First-principles data

## MgCd$_{3}$O$_{4}$ [Pm-3m]
r2SCAN+D4 results
remark: doubtful: it includes the strain energy of another functional's geometry
mixing enthalpy with respect to Fm-3m CdO and Fm-3m MgO: 108.7 meV atom⁻¹